LAK on r2SCAN geometries predicts that a Ga atom (bonded to 5 O; 3.88 Å from the defect) at interstitial H (charge -1; as H on metal; nearest metals In at 2.1 Å, In at 2.1 Å, Zn at 2.7 Å, Ga at 2.7 Å and In at 2.7 Å) in amorphous InGaZnO4 (remark: such values missed their lab check; a learned potential made the glass; usually not the lowest form at this charge; the sign means little, as η is near 1) has a quadrupole coupling C_Q of ⁷¹Ga of -20.2 MHz.